DFT results

DFT (PBEsol) predicts that the (11-20) surface of In5N2P3 [R3m] (3.9 Å film) has an E_surf of 0.48 J m⁻². DFT (PBE) gives RuCuAl4 [No. 11] (remark: doubtful: it includes the strain energy of another functional's geometry) a formation energy from the elements of -0.20 eV/atom. PBE+D3(BJ) gives a (1 0 0)-oriented NaZnP surface [No. 129] (6.0-Å-thick slab) a CBM depth below vacuum of 3.36 eV. r2SCAN meta-GGA gives a (0 1 0)-oriented BaAu2PbO4 surface [No. 12] (7.6-Å-thick slab) a CBM depth below vacuum of 4.67 eV.